orthorhombic V2Hf2CN3 in Pmm2; r²SCAN; crystallographic density Dx 10.00 g/cc; mean nearest-neighbor separation 2.150 Å; cell length a 3.088 Å; cell parameter along the b axis 4.468 Å; lattice parameter c 6.173 Å; mean V-site bond distance (CN = 6) 2.174 Å